Computed values

When BaCuPS4 [I-4] ((001) plane strained biaxially by +3%) is calculated with PBEsol, the strain energy is 5.717 meV per atom and the mean in-plane stress σ_∥ (positive = tensile) is 1.310 GPa.
When trigonal Se [P3121] (+0.75% shear strain between [0001] and [1-100]) is calculated with PET-MAD-S 1.6+D3(BJ) (machine-learned potential), the strain energy is 0.070 meV per atom and the tangential stress is 0.113 GPa.